{"formula": "OH-terminated α-cristobalite SiO2(101) with 4.9 single Si-OH groups per nm²", "case": "band of the bend of OH bonded to Si (mixed with the Si-O stretch of OH bonded to Si; motion of the slab's own bonds; one mode per cell) at the reacting site before the step O-H* + Hf(OEt)4 → O-Hf(OEt)3* + EtOH, 1.6 nm² surface cell", "xc": "r2SCAN+rVV10", "contribution of the assigned motion to the band [%]": 61}
{"formula": "carbon diffusion from below toward the W(100) surface", "case": "C_sub → C_ads at 1.2 atoms nm⁻², minimum-energy sites, subsurface site taken within the first 2.15 Å", "xc": "rev-vdW-DF2", "remark": "this method missed its lab check", "overall classical barrier height (ZPE excluded) [eV]": 0.65, "ZPE-corrected barrier minus uncorrected barrier [eV]": -0.04, "pre-exponential factor at 300 °C [s⁻¹]": 1.1e+13}